Calculated properties

Task: estimate the r2SCAN on r2SCAN+rVV10 geometries result for a surface Si atom (bonded to 4 Ti and 2 Si, and to S of the adsorbate; level with the adsorbate-free surface's top heavy atom) beside intact adsorbed COS on pristine (001) facet of C54-type TiSi₂ (θ = 0.64 nm⁻²) (remark: the thin slab distorts; the surface is metastable, as it has a lower form; partly dissociated, with a bond stretched by over 18%).
Answer: ground-state partial charge on Si from Bader analysis 0.17 e and final-state partial charge on Si from Bader analysis, including the charge of the core hole -0.49 e

Task: estimate the CCSD(T) with measured sublimation enthalpies result for the reaction Ni(CH2CHCH2)2(g) + 4 chd(g) → Ni(s) + 4 C6H6(g) + 3 C2H4(g) + 3 H2(g) (chd: 1,3-cyclohexadiene).
Answer: change in enthalpy on reaction, ΔH, at 298 K -1.07 eV

Q: What does ωB97M-V//r2SCAN+rVV10 give for the ligand transfer F* + Sn(acac)2 → acac* + SnF(acac), which hands acac to a top Hf atom (originally bonded to 5 F and 1 O) on amorphous HfO₂ with 6.7 F/nm² (1.19 nm^2 surface supercell) (remark: r2SCAN+rVV10 missed its lab check on barriers; a higher saddle may lie on the way; a lower path may exist; a more strongly bound state lies off this path; one patch of a glass that a learned potential made; the saddle may be that of another motion; the surface is metastable, as it has a lower form)?
A: The effective barrier including desorption, defined as the largest rise from any state to a later state is 1.07 eV.

Q: What does r2SCAN+rVV10 give for a Br atom (bonded to Ti of the surface; one of 2 alike) of reacted Br2 (split into 2 × Br (on Ti)) on bare (100) face of TiN (θ = 0.86 nm⁻²) (remark: other products may be lower)?
A: The bond length between adsorbate Br and surface Ti is 2.50 Å and the perpendicular height above the outermost heavy atom of the adsorbate-free substrate is 2.6 Å.

Q: What does ωB97M-V//ωB97X-D3(BJ) give for gaseous SbCl2(NMe3) (name: dichloro(trimethylamine)antimony) (remark: not checked against measurements)?
A: The adiabatic ionisation potential (AIP) is 6.01 eV.

Task: estimate the HSE06 on r2SCAN geometries result for a Ga atom (bonded to 4 O; to 5 O without the defect; 2.22 Å from the defect) at an O vacancy (charge +2; the missing O was bonded to 1 In and 2 Ga; nearest metals Ga at 2.2 Å, Ga at 2.3 Å, In at 2.5 Å, Ga at 2.8 Å and Ga at 3.6 Å) in amorphous In-Ga-O with In:Ga = 1:1 (remark: such values missed their lab check; a learned potential made the glass).
Answer: C_Q(⁷¹Ga) -31.3 MHz

Task: estimate the RPBE result for an In dangling bond with two P and one O back bonds near the interface between Al₂O₃ and In-terminated InP(001) (0.5 Å into the InP from interface 1, the upper cation-terminated (001) face of InP against Al2O3, total charge 0, reaction: In• + H2 → In-H + H) (remark: one path at one site in one model; not checked against measurements).
Answer: E(separated products) − E(separated reactants) 2.05 eV

Task: estimate the RPBE//rev-vdW-DF2 result for the dissociation step *SiCl₃CH₃ → *CH₃ + *SiCl₃ on the (0001) facet of Ti₅Si₃ terminated by both Si and Ti (remark: the program warned about an electronic state; only an estimate, as no saddle converged).
Answer: Ea,app (from the gas-phase reactant) 0.56 eV

Q: What does harmonic transition-state theory on rev-vdW-DF2 give for CH₃CH* → CH₃C* + H*, Al/Cu-terminated η2-CuAl(001), axes b < c < a (remark: this method missed its lab check on barriers)?
A: The 200 °C forward rate constant, log10(k/s⁻¹) is -3.2, the 300 °C forward rate constant, log10(k/s⁻¹) is -0.3, the 400 °C forward rate constant, log10(k/s⁻¹) is 1.8 and the log10 kb (s⁻¹ per site, unit coverages) at 300 °C is 3.1.

Task: estimate the r2SCAN+rVV10 result for In-doped polar orthorhombic ZrO₂ (Pca2₁) with In on 6.25% of cation sites and charge-compensating vacancies on 1.56% of O sites (epitaxially strained to the (111) plane of the polar phase at +2% biaxial strain, in its own lowest-energy orientation, single Zr₃₀In₂O₆₃ SQS) (remark: not checked against measurements).
Answer: relative energy (polar Pca2_1 film = 0) 0.0 meV per formula unit

Q: What does HSE06 on r2SCAN geometries give for a Ga atom (bonded to 4 O; 3.29 Å from the defect) at interstitial H (charge -1; as H on metal; nearest metals Ga at 1.7 Å, In at 1.9 Å, Zn at 2.8 Å, Zn at 2.9 Å and Zn at 3.2 Å) in a-InGaZnO (In:Ga:Zn = 1:1:2) (remark: such values missed their lab check; a learned potential made the glass; usually not the lowest form at this charge; the sign means little, as η is near 1)?
A: The C_Q(⁷¹Ga) is 15.9 MHz.

Task: estimate the r2SCAN+rVV10//rev-vdW-DF2 result for the reaction Hf(NH3)CpCl* → Hf(NH3)(Cp)* + Cl* on Hf/N-terminated HfN(100) (remark: the same calculation in rev-vdW-DF2 missed its lab check).
Answer: transition-state energy relative to the adsorbed reactant 0.48 eV

Task: estimate the r2SCAN result for GaP (F-43m) with Se on 6.25% of the P sites (1.5×10²¹ cm⁻³) (periodic array of neutral dopants, at the undoped r2SCAN lattice) (remark: not checked against measurements; rough, as the carriers share unlike valleys).
Answer: mean linear eigenstrain of the cell 0.303 %, fractional lattice constant change divided by dopant number density 1.97 Å^3 and calculated band gap change due to dopant-induced lattice strain alone 0.015 eV

Q: What does RPBE//r2SCAN+rVV10 give for the reaction O(surface) + 2 HBr(g) → 2 Br(surface) + H2O(g) on initially bare hexagonal La2O3(0001), after replacing 5.8 O per nm² by 2 Br each (1.20 nm² cell) (remark: not checked against measurements; a rebuilt layer, which a real surface needn't reach)?
A: The mean energy of reaction for building up this coverage from zero is -2.38 eV and the mean ΔE_rxn from 3.3 nm⁻² up to this coverage is -2.41 eV.

Task: estimate the TASK on r2SCAN+rVV10 geometries result for γ-InSe in space group R3m with P on 3.12% of its Se sites, N(P) = 5.3×10²⁰ cm⁻³ (bulk van der Waals crystal, ordered neutral dopants on the site next to 3 In in the layer's lower half along z, lattice fixed at undoped-host r2SCAN+rVV10 values, 3m site, without spin-orbit coupling) (remark: the same calculation in HSE06 missed its lab check; another form is close in energy, and other methods may prefer it).
Answer: calculated ΔEg on doping (host-like band edges) -0.084 eV

Q: What does r2SCAN on r2SCAN+rVV10 geometries give for a surface O atom (bonded to H and 3 In; donating an H bond to O; 0.9 Å below the adsorbate-free surface's top heavy atom) beside reacted acetylacetone (enol) (split into C5H7O2 (on In) and H (on O)) on fluorinated bixbyite In2O3(111), with 3.4 bridging F per nm² (coverage 0.56 per nm²) (remark: other products may be lower)?
A: The ground-state partial charge on O from Bader analysis is -1.32 e and the final-state partial charge on O from Bader analysis, including the charge of the core hole is -0.88 e.

Q: What does r2SCAN-D4/SMD//B3LYP-D4 give for the aqueous cleavage of the Si-N bond of Si(CH3)(OH)2-NHSiH3 (a cluster model of SiCN) by H2PO4⁻ (3 further explicit waters, etchant at 1 mol/L, associative path) (remark: this method missed its lab check; ωB97M-V's Si-N barriers are far below those from measured etch rates)?
A: The activation free energy at 25 °C (largest rise from the reactants or any earlier minimum) is 56.5 kJ/mol and the log10 of the pseudo-first-order Eyring rate constant per bond in s⁻¹ at 25 °C and 1 mol/L etchant is 2.9.

Task: estimate the HSE06 on r2SCAN geometries result for a Zn atom (bonded to 4 O; 3.58 Å from the defect) at an O vacancy holding one H (charge +1; as H on metal; the missing O was bonded to 2 In and 2 Ga; nearest metals Ga at 1.9 Å, In at 2.3 Å, Ga at 2.5 Å, In at 2.8 Å and Ga at 3.6 Å) in a-InGaZnO (In:Ga:Zn = 2:3:1) (remark: such values missed their lab check; a learned potential made the glass).
Answer: ⁶⁷Zn quadrupole coupling C_Q (eQV_zz/h) 31.9 MHz

Task: estimate the r2SCAN result for a near-interface V_O–H defect in the Al₂O₃/GaN(0001) stack (4.8 Å into amorphous Al₂O₃ from interface 1 (Ga face, (0001), of GaN)) (remark: one site in one model; includes a wider rearrangement of the stack; the defect moves or rebonds away from this site; a lower structure may be missing; the passivant doesn't stay bonded at the defect; not checked against measurements).
Answer: energy released on binding a free H atom when EF lies at the top of the GaN valence band 3.07 eV and Eb vs. free H atom (EF = Ev + Eg/2 in GaN, > 0 if bound) 1.89 eV

Q: What does RPBE//rev-vdW-DF2 give for Co(CH₂CHCH₂)(CO)₃(ad) → Co(CH₂CHCH)(CO)₃(ad) + H(ad) on Co/Si-terminated CoSi(100) precovered with 14.1 × 10¹⁴ Si atoms/cm² (cell cross-section 1.56 nm^2) (remark: this method puts whole depositions too far uphill; the surface itself rearranges; an adsorbed state may be short-lived)?
A: The reaction energy with each species adsorbed separately is 0.04 eV.

Q: What does r2SCAN+rVV10 give for a loss peak (mostly the Si-H stretch of SiH bonded to three Si) in the infrared difference spectrum (after less before, reacting groups only, field normal to the surface, 20 cm-1 line width) of the step Si-H* + Ru(EtCp)(dmpd) → Si-Ru(EtCp)* + Hdmpd (dmpd = 2,4-dimethylpentadienyl) on Si(100)-(2×1), with one H on each dimer atom (1.2 nm² cell) (remark: not checked against measurements; the product may have lower forms)?
A: The infrared (IR) absorption intensity lost per simulation cell, as for one line of the same height is 110 km/mol.

Q: What does r2SCAN+rVV10 give for the band of the skeletal bend at C bonded to O and Ru (mixed with the skeletal bend at Ru bonded to seven C and O; antisymmetric Ru-C stretch of C bonded to O and Ru; the 2nd highest in wavenumber of 3 such; one mode per cell) at the reacting site after the step O-H* + RuCpEt(CO)2 → O-Ru(C5H5)(CO)2* + C2H6 on OH-terminated α-cristobalite SiO₂(101) with 4.9 single Si-OH groups per nm² (supercell cross-section 1.6 nm²) (remark: such values missed their lab check in r2SCAN+rVV10; the product may have lower forms)?
A: The band position (harmonic approximation) is 532 cm⁻¹ and the harmonic band position after H → D exchange is 531 cm⁻¹.

Q: What does r2SCAN give for an O atom (bonded to 1 In and 2 Ga; 3.37 Å from the defect) at an O vacancy holding two H (charge 0; as two H on metals; the missing O was bonded to 1 In and 2 Ga; nearest metals Ga at 2.0 Å, Ga at 2.2 Å, In at 2.7 Å, In at 3.4 Å and In at 3.6 Å) in a-InGaZnO (In:Ga:Zn = 3:1:1) (remark: such values missed their lab check; a learned potential made the glass)?
A: The oxygen-17 quadrupolar coupling C_Q is 4.68 MHz and the quadrupolar asymmetry parameter ηQ is 0.66.

Task: estimate the rev-vdW-DF2 result for an ordered monolayer of the amine C8H19N (R-NH2 → RNH2*, R = octyl) on bare (010) facet of the β polymorph of Ga₂O₃ (packing density 1.46 molecules/nm², 1 per supercell) (remark: this kind of calculation missed its lab check).
Answer: monolayer thickness (top atom of the uncoated surface to top atom of the molecules, excluding H) 3.3 Å

Q: What does rev-vdW-DF2 give for the band of the O-H stretch of hydrogen-bonded OH bonded to Si (the highest in wavenumber of 3 such; one mode per cell) at the reacting site after the step O-H* + Hf(NMe2)4 → O-Hf(NMe2)3* + HNMe2 on OH-terminated 4H-SiC(0001) (one OH per surface Si atom) (supercell cross-section 1.0 nm²) (remark: an idealized termination; the product may have lower forms)?
A: The mean bond distance of the stretching bonds is 0.984 Å.

Task: estimate the HSE06 on r2SCAN geometries result for an In atom (bonded to 6 O; 3.99 Å from the defect) at an O vacancy holding one H (charge -1; as H on metal; the missing O was bonded to 1 In and 2 Ga; nearest metals Ga at 1.6 Å, In at 1.7 Å, Ga at 2.1 Å, In at 3.5 Å and In at 3.6 Å) in a-InGaZnO (In:Ga:Zn = 4:1:1) (remark: such values missed their lab check, which had only other elements; a learned potential made the glass; it may ionize in a larger cell; metals trap two of the electrons, and in HSE06 such forms are almost never as stable as charge +1; the sign means little, as η is near 1).
Answer: quadrupole coupling constant C_Q of ¹¹⁵In -218 MHz

Q: What does LAK ΔSCF on r2SCAN geometries give for an O atom (bonded to 1 Si at 1.65 Å, 1 Zr at 2.11 Å and 1 Hf at 2.12 Å; bonded to the added Si; 3.8 Å into the orthorhombic Hf0.5Zr0.5O2 from the electrode's outer plane that the polarization points away from) at Si on Zr's site (3.2 Å into the orthorhombic Hf0.5Zr0.5O2 from the electrode's outer plane that the polarization points away from) in a stack of orthorhombic Hf₀.₅Zr₀.₅O₂ sandwiched between two TiN(111) electrodes with 5.6 extra O/nm² (remark: atoms' shifts narrowly missed their lab check; one small model of the interface; the oxide has a head-to-head domain wall; the shift's zero is unsure by a few tenths of an eV)?
A: The O 1s XPS shift relative to the mean line of pristine orthorhombic-phase Hf₀.₅Zr₀.₅O₂, 3 to 5.5 Å from the metal is 0.53 eV.

Q: What does HSE06 on r2SCAN geometries give for an O atom (bonded to 2 In and 2 Zn; 2.76 Å from the defect) at an O vacancy with one H 3.6 Å away (charge -1; as H on metal; the missing O was bonded to 1 In and 3 Zn; the metals nearest to the vacant site are In at 2.0 Å, Zn at 2.1 Å, In at 2.4 Å, In at 2.6 Å and Zn at 3.1 Å) in amorphous In-Zn-O with In:Zn = 1:1 (remark: such values missed their lab check; a learned potential made the glass; it may ionize in a larger cell; metals trap two of the electrons, and in HSE06 such forms are almost never as stable as charge +1)?
A: The oxygen-17 quadrupolar coupling C_Q is 3.27 MHz.

Task: estimate the r2SCAN on r2SCAN+rVV10 geometries result for a free-standing (001) slab of polar orthorhombic (Pca21) ZrO₂ with 6 cation layers (polar axis along c, 1×2 supercell, 1 O²⁻ transferred from the negative to the positive surface per 53 Å²) (remark: not checked against measurements; it may have no barrier to the lower form; rough, as the bare film leaves this phase; only metastable).
Answer: per-pair energy of adding charges to the surfaces of the bare film (negative means energetically favourable) 2.810 eV

Task: estimate the rev-vdW-DF2 result for Al(N(CH3)2)I adsorbed on Al/Cu-terminated θ-CuAl2(101).
Answer: shortest adsorbate-to-substrate Al–Cu bond distance 2.37 Å, shortest bond from adsorbate Al to surface Al 2.76 Å, shortest adsorbate-to-substrate N–Al bond distance 2.02 Å, Al–N bond distance in the adsorbate 1.97 Å, max. C-N bond length (adsorbate) 1.50 Å and Al–I bond distance in the adsorbate 2.54 Å

Task: estimate the RPBE result for the fcc Cu Σ19(331)[1-10] STGB containing a solute Ta atom (one segregated atom for every 1.11 nm² of boundary) (remark: the same calculation in r2SCAN missed its lab check).
Answer: segregation energy at the most stable site, relative to a substitutional site in bulk Cu (negative = favorable segregation) -0.41 eV

Q: What does LAK on r2SCAN geometries give for an O atom (bonded to 2 Ga and 2 Zn; 2.83 Å from the defect) at an O vacancy (charge +2; the missing O was bonded to 1 Ga and 2 Zn; nearest metals Zn at 2.3 Å, Zn at 2.4 Å, Zn at 2.9 Å, Ga at 3.0 Å and Ga at 3.1 Å) in a-InGaZnO (In:Ga:Zn = 1:3:6) (remark: such values missed their lab check; a learned potential made the glass; includes a lasting rearrangement of the glass; the sign means little, as η is near 1)?
A: The oxygen-17 quadrupolar coupling C_Q is 4.45 MHz.